compound & system & method & remark & overall reaction energy per atom removed [eV] \\
\hline
α-AlF$_{3}$(01$\bar{1}$2) with a single AlF$_{3}$ ad-unit & reaction Al* + 3 F* + 2 Hacac(g) → AlF(acac)2(g) + 2 HF(g) at the added Al atom (originally bonded to 5 F), 1.92 nm^2 surface supercell & HSE06-D3(BJ)//r²SCAN+rVV10 & r2SCAN+rVV10 missed its lab check on which materials etch & 2.09 \\
fluorine-passivated α-Al$_{2}$O$_{3}$(0001) with 15.3 fluorine atoms per nm² & reaction Al* + 3 F* + CF3COOH(g) → Al vacancy + AlF2(CF3COO)(g) + HF(g) at a top Al atom (originally bonded to 3 O and 3 F), 1.37 nm^2 surface supercell & RPBE//r²SCAN+rVV10 & r2SCAN+rVV10 missed its lab check on which materials etch & 2.37 \\